Crystal, System, Functional, Remark, Result
180° DW on (10-10) in wurtzite-type BN, "the zigzag inversion boundary IDB*, at -2% biaxial strain across the polar axis", HSE06 on r2SCAN+rVV10 geometries, not checked against measurements; the path didn't fully converge, "energy barrier for domain-wall motion by one step, per unit area 1771.5 mJ/m²"
180° DW on (10-10) in wurtzite-type GaP, "the zigzag inversion boundary IDB*, at -3% biaxial strain across the polar axis", PBEsol, not checked against measurements, "energy barrier for domain-wall motion by one step, per unit area 591.9 mJ/m²; polarization jump across the domain wall 201.2 μC cm⁻²"
tetragonal KNbO3 with a 180° domain wall parallel to (100), at -1% biaxial strain across the polar axis, HSE06 on r2SCAN+rVV10 geometries, not checked against measurements; the path didn't fully converge; may not be converged with the cell's length, "energy barrier for domain-wall motion by one step, per unit area 125.0 mJ/m²"
tetragonal BaTiO3 with a 180° domain wall parallel to (100), at -1.5% biaxial strain across the polar axis, r2SCAN, not checked against measurements; the path didn't fully converge, "energy barrier for domain-wall motion by one step, per unit area 126.3 mJ/m²"
"180° polarization domain wall on the (100) plane of orthorhombic HfO2 (space group No. 29, Pca2_1)", "with the tetragonal pattern kept and the polar layers shifted by half a cell, at -1% biaxial strain across the polar axis", HSE06 on r2SCAN+rVV10 geometries, "not checked against measurements; no true barrier, as the top lies below an end in this method", "Em of the whole wall for one step, with O retained in its cation tetrahedron -0.8 mJ/m²"
"180° polarization domain wall on the (100) plane of orthorhombic Hf0.5Zr0.5O2 (space group No. 29, Pca2_1)", "with the tetragonal pattern kept and the polar layers shifted by half a cell, cations ordered in planes that alternate along a", HSE06 on r2SCAN+rVV10 geometries, "not checked against measurements; no true barrier, as the top lies below an end in this method", "Em of the whole wall for one step, with O retained in its cation tetrahedron -4.0 mJ/m²"
the 180° domain wall on (110) in tetragonal PbTiO3, held at its room-temperature lattice, HSE06 on r2SCAN+rVV10 geometries, not checked against measurements; may not be converged with the cell's length, "energy barrier for domain-wall motion by one step, per unit area 92.0 mJ/m²"
180° DW on (10-10) in wurtzite-type CuI, "the zigzag inversion boundary IDB*, at -3% biaxial strain across the polar axis", r2SCAN, not checked against measurements; a lower form on the path isn't counted, "energy barrier for domain-wall motion by one step, per unit area 141.5 mJ/m²"